Computed values

When a C atom (in a molecule with no bond to the surface; bonded to 2 H, N and C) of intact adsorbed BuNH2 on hydroxylated α-cristobalite SiO2(101) (single silanols, 4.9 OH/nm²) (θ = 0.61 nm⁻²) is calculated with HSE06 ΔSCF on r²SCAN+rVV10 geometries (remark: not checked against measurements), the core-level C 1s binding-energy shift (relative to C bonded to 2 H, N and C in gaseous BuNH2) is 0.06 eV.
We ran PBEsol ΔSCF on r²SCAN+rVV10 geometries on a C atom (in C6H18HfN3; bonded to 3 H and N; one of 6 alike) of the adsorbed product of the step N-H* + Hf(NMe2)4 → N-Hf(NMe2)3* + HNMe2 on aminated monoclinic HfO2(001) slab with 3.8 NH2 and 3.8 OH per nm², both in bridge sites (θ = 0.95 nm⁻²) (remark: not checked against measurements; the surface is metastable, as it has a lower form; the product may have lower forms) and found that its core-level shift (CLS) of C 1s referenced to the C atom with 3 H and one N as nearest neighbors in an isolated Hf(NMe2)4 molecule is -1.27 eV.